When the interface of In₀.₃₇₅Ga₀.₆₂₅As₀.₅₆₂₅Sb₀.₄₃₇₅ with indium arsenide (substrate: InAs(001)) is calculated with HSE06 with spin–orbit coupling, the conduction-band edge of InAs above that of In₀.₃₇₅Ga₀.₆₂₅As₀.₅₆₂₅Sb₀.₄₃₇₅ is -0.335 eV, the valence-band edge of In₀.₃₇₅Ga₀.₆₂₅As₀.₅₆₂₅Sb₀.₄₃₇₅ above that of InAs is 0.373 eV, the computed band gap Eg of In₀.₃₇₅Ga₀.₆₂₅As₀.₅₆₂₅Sb₀.₄₃₇₅ is 0.261 eV and the computed band gap Eg of InAs is 0.300 eV.
We ran r2SCAN+rVV10 with dielectric-dependent hybrid r2SCAN band edges on F-43m AgI(100) on I-42d CuInTe2(001), fit 3 (remark: not checked against measurements) and found that its valence-band edge of AgI above that of CuInTe₂ is -1.11 eV and its conduction-band edge of AgI above that of CuInTe₂ is 1.08 eV.
We ran r2SCAN+rVV10 on the tungsten(110)–strontium molybdate(IV) (110) (cubic perovskite type) interface and found that its interfacial separation is 1.51 Å.
We ran r2SCAN+rVV10 with HSE06 band edges on a film of monoclinic boron carbide (010) on rhombohedral magnesium cyanamide (112̄0) and found that its valence-band edge of B₄C above that of MgCN₂ is 1.37 eV and its conduction-band edge of B₄C above that of MgCN₂ is 0.13 eV.
We ran r2SCAN+rVV10 on a film of rhombohedral Ba₃Nb₂O₈(0001) on cubic cadmium fluoride (111) and found that its work of interfacial separation is 0.63 J m-2, its shortest interatomic distance across the interface is 2.21 Å and its interface dipole is -2.56 eV.
We ran r2SCAN+rVV10 with HSE06 band edges on the zinc(0001)–aluminum fluoride (112̄0) (rhombohedral trifluoride type) interface and found that its φBn is 0.96 eV.
We ran r2SCAN+rVV10 on P-3m1 TiSe2(0001) on R-3 In6WO12(0001) (remark: this method failed a lab check: work of separation) and found that its work of interfacial separation is 0.40 J m-2.
When the interface of germanium with zinc selenide (substrate: Si₀.₀₆₂₅Ge₀.₉₃₇₅(110)) is calculated with HSE06 with spin–orbit coupling, the valence-band edge of Ge above that of ZnSe is 1.563 eV, the computed band gap Eg of Ge is 0.698 eV and the computed band gap Eg of ZnSe is 2.331 eV. In the lab, the interface of Ge with ZnSe shows a valence band offset of 1.53 eV (Ge's edge is the higher, film, (110) face, Ge grown epitaxially on ZnSe).
When single-layer germanium selenide on a 1T-TaS₂ electrode is calculated with r2SCAN+rVV10 with HSE06 band edges (remark: this method failed a lab check: a barrier's change between two contacts, against spectra), the φBn is 1.743 eV and the φBp is 0.127 eV.
We ran r2SCAN with hybrid band edges on amorphous B0.6Si0.4O1.03N0.44 on 4H-SiC (remark: a learned potential made the glass) and found that its valence band offset (VBO, barrier for holes from 4H-SiC into B₀.₆Si₀.₄O₁.₀₃N₀.₄₄) is 1.017 eV.
When the titanium hydride/AlGaN₂(0001̄) interface is calculated with r2SCAN with HSE06 band edges (remark: this method failed its lab check), the φBn is 2.27 eV and the φBp is 1.91 eV.
When ErBi on c-BN(110) is calculated with r2SCAN with HSE06 band edges (remark: this method failed its lab check; 4f levels left out), the φBn is 2.35 eV and the φBp is 3.44 eV.
When a hafnium oxide/single-layer tungsten diselenide stack is calculated with dielectric-dependent PBE0 (remark: a learned potential made the glass; this method failed its lab check), the computed Eg,ins is 6.232 eV.
We ran dielectric-dependent PBE0 on a Ta₀.₆Ho₀.₄O₂.₁/4H-SiC stack (remark: a learned potential made the glass; 4f levels left out) and found that its computed Eg,ins is 5.858 eV.
We ran a dielectric-dependent hybrid with spin–orbit coupling on LaAl0.5Lu0.5O3/SrTiO3 on SrTiO3(001) and found that its valence-band edge of LaAl₀.₅Lu₀.₅O₃ above that of SrTiO₃ is -0.135 eV, its computed band gap Eg of LaAl₀.₅Lu₀.₅O₃ is 6.658 eV and its computed band gap Eg of SrTiO₃ is 3.447 eV.
We ran r2SCAN+rVV10 on the palladium(001)–ditungsten carbide (101) (ζ-Fe2N type) interface and found that its work of separation (WoS) is 4.31 J m-2, its work of adhesion (lesser of the work of separation and twice the metal surface energy) is 4.20 J m-2, its angle of contact is 0 deg and its interfacial separation is 1.78 Å.